DFT results

[PET-OMat-S+D3(BJ) (machine-learned potential)] Ga2SSe2 [Cm], (010) surface, 7.5 Å film: E_surf = 0.51 J m-2
[hybrid DFT (HSE06)] Ca2Ir2In intermetallic, (100) film, with a thickness of about 10 Å, orientation given in the ordered crystal's own axes: vacuum work function = 2.91 eV
[PET-MAD-S 1.6 (machine-learned potential)] rock-salt lanthanum monosulfide, neutral hydrogen interstitial, in the sulfur-rich limit, using a cell of 32 atoms: formation energy E_f = -0.16 eV
[DFT (r2SCAN)] barium lanthanum sulfide BaLa5S8 [I-4], neutral barium antisite on the lanthanum site (site 1 of 2), 28-atom simulation cell, with respect to the elemental phases: formation energy E_f = -0.11 eV
[DFT-LDA] SrHfB2C2 [P-3m1], (11-20) surface plane, 8.9 Å thick film: density of states N(E) averaged over approximately EF ± 0.2 eV = 0.357 states/eV per atom
[SCAN] ordered W0.5Mo0.5S0.75Te1.25 [P3m1], niobium incorporated on the tungsten sublattice (next to 6 Te), x_Nb = 25% (remark: doubtful: the moment doesn't fit the electron count, so bands are partly filled on this k-mesh): net spin magnetization integrated over the cell = 0.732 μ_B, largest on-site spin moment = 0.433 μ_B
[DFT (r2SCAN)] ScPd14Ag intermetallic [P4/mmm]: lattice parameter a = 5.556 angstrom, cell parameter along the c axis = 7.893 angstrom
[PBEsol+DMFT] Mn4Co5Ni [P4/mmm]: maximum dynamically screened moment of a d shell in the paramagnetic state = 3.276 μ_B, instantaneous d-shell moment (maximum over sites) = 3.504 μ_B
[DFT (PBEsol)] NiAgCu3 intermetallic [R3m]: cell volume per atom = 12.3 Å³/atom
[DFT (PBEsol)] scandium(III) selenide (Sc2Se3), lead incorporated on the scandium sublattice in a sheet, 1/14 substitution: net spin magnetization integrated over the cell = 1 μ_B, largest on-site spin moment = 0.130 μ_B
[DFT (PBEsol)] Sc3CoAl3Sn2 intermetallic [P-62m]: elastic constant C33 = 170.7 GPa, elastic constant C44 = 84.36 GPa, isotropic Poisson ratio (VRH) = 0.217, longitudinal acoustic velocity (polycrystalline average) = 5.923 km s⁻¹, vt (polycrystal) = 3.562 km s⁻¹, Debye characteristic temperature from elastic data = 443.1 K
[hybrid DFT (HSE06)] SrMgAg intermetallic, (100) film, thickness: approx. 9 Å, indexing: ordered cell, substitution: Cd for outermost Ag: calculated energy gap = 0.00 eV
[DFT (PBEsol)] Hf2CN4 [P-3m1], (10-11) surface plane, 11.3 Å thick film: ionization energy = 5.60 eV
[DFT (r2SCAN)] Ni2PdSn4 intermetallic [P1]: ΔEf = -0.25 eV per atom
[WC] Zn2SiO4-V [Imma], Au substituting for Si, 1 in 4: net spin magnetization integrated over the cell = 0.991 μ_B, largest on-site spin moment = 0.259 μ_B
[hybrid DFT (HSE06)] SnSi7Ge8 [P-4m2], Al substituting for Si (site 3 of 4), 1 in 14: calculated largest energy gap near the Fermi level = 0.386 eV, calculated highest occupied to lowest unoccupied eigenvalue gap = 0.000 eV
[hybrid DFT (HSE06)] chalcopyrite CuBSe2 [I-42d], (110) surface plane, 7.4 Å thick film: electron affinity (EA) = 3.57 eV
[HISS] Sr2MnGaO5 [Ima2], neutral Mn vacancy, 36-atom cell: net spin magnetization integrated over the cell = 9 μ_B, largest on-site spin moment = 2.775 μ_B
[DFT (r2SCAN)] lithium metaplumbate (Li2PbO3), (010) film, ca. 14 Å thick, outermost lead exchanged for chromium: calculated energy gap = 1.70 eV
[PET-OMAD-S+D3(BJ) (machine-learned potential)] pilsenite (Bi4Te3) [R-3m], (11-20) surface plane, 11.2 Å thick film: E_surf = 0.77 J m-2
[r2SCAN+D3(BJ)] NbPtS2Se2 [Pm], sheet, 3 ML: average nearest-neighbour interatomic distance = 2.456 angstrom, vertical distance between the top and bottom atoms = 15.27 angstrom, average interlayer spacing = 5.955 angstrom
[SevenNet-l3i5 (machine-learned potential)] ordered Cd0.8Hg0.2S0.6Te0.4 [Cm], neutral cadmium monovacancy (next to 3 S and 1 Te), 30-atom simulation cell, with respect to the elemental phases: formation energy E_f = 2.27 eV
[hybrid DFT (HSE06)] indium gallium aluminum phosphide In2GaAl3P6 [P3m1], neutral phosphorus monovacancy (site 1 of 6), simulation box of 36 atoms (remark: doubtful): calculated largest energy gap near the Fermi level = 0.778 eV, net spin magnetization integrated over the cell = 1 μ_B
[DFT (PBEsol)] TaTi3C4 [Cmmm]: density of states N(E) averaged over approximately EF ± 0.4 eV = 0.246 states/eV per atom